According to PBEsol, SrPbZr2O6 (Pmm2) (-1.6% biaxial strain in the (010) plane) (remark: doubtful) has a hole effective mass (harmonic mean over directions) of 1.774 m0.
At the HSE06@PBE level, an isolated sheet of MgSn5O6 shows a calculated electronic band gap of 3.59 eV.
According to PBE, RbBiO2 (R-3m, No. 166) has an enthalpy of formation of -1.20 eV/atom.
At the PET-OMat-S (machine-learned potential) level, VTaO4 (I41md, No. 109) (-1% biaxial strain in the (001) plane) shows a strain energy Es of 2.645 meV atom⁻¹ and an average in-plane normal stress (+ tensile, − compressive) of -3.704 GPa.